Computed values

PBE run on TlAlPAs (space group Pm), (010) surface, 10.4 Å film finished: ionization potential = 5.17 eV
r²SCAN run on wurtzite MgSe (space group P63mc), (11-20) surface, 10.5 Å film finished: ionization potential = 6.53 eV
PBE0@PBE run on trigonal Hf₂ZrSe₆ (space group P-31m), atomically thin sheet, 3-layer slab finished: ionization potential = 6.25 eV
RPBE run on RbBr (space group Pm-3m), (110) surface, 11.2 Å film finished: ionization potential = 5.11 eV
PBE run on rock-salt cadmium sulfide(0 0 1) surface (space group Fm-3m), 16.2-Å-thick slab finished: ionization potential = 5.11 eV [measured: CdS (P63mc): ionisation energy 7.21 eV]
LDA run on CaMgS2 (space group R-3m), (10-10) surface, 6.7 Å film finished: ionization potential = 5.01 eV
HSE06@PBE run on zirconia, thin (100)-oriented layer, thickness t ≈ 9 Å finished: ionization potential = 6.27 eV
r²SCAN run on Mg2Hg2S3Se (space group R3m), (11-20) surface, 6.3 Å film finished: ionization potential = 6.06 eV
LDA run on Sr2PbO4-type cadmium stannate(0 1 0) surface, 14.9-Å-thick slab finished: ionization potential = 6.25 eV
PBEsol run on rhombohedral SrPbF₄(11-20) surface (space group R-3m), 4.1-Å-thick slab finished: ionization potential = 6.61 eV
PBE run on tetragonal LaB₅C(1 1 0) surface (space group P4mm), 5.9-Å-thick slab finished: ionization potential = 4.69 eV
rVV10 run on hexagonal aluminum nitride (space group P-6m2), atomically thin sheet, 4-layer slab (remark: doubtful) finished: ionization potential = 5.66 eV [measured: AlN (P63mc): ionisation energy 9.5 eV (air-exposed epitaxial film, unchanged after sputter and anneal, synchrotron ARUPS)]
PBE0@PBE run on monoclinic In₂SeS (space group Cm), atomically thin sheet, 2-layer slab (remark: doubtful) finished: ionization potential = 6.52 eV
PBE run on Ga3Al2As4Sb (space group Imm2), (010) surface, 4.1 Å film finished: ionization potential = 4.93 eV
BLYP run on cubic diamond (carbon), (1 1 0)-oriented surface, d_slab = 6.3 Å, hydrogen termination finished: ionization potential = 3.40 eV
TPSS run on rhombohedral bismuth telluride (space group R-3m), atomically thin sheet, 2-layer slab finished: ionization potential = 5.00 eV [measured: Bi2Te3 (R-3m): ionisation energy 5.3 eV (photoemission threshold)]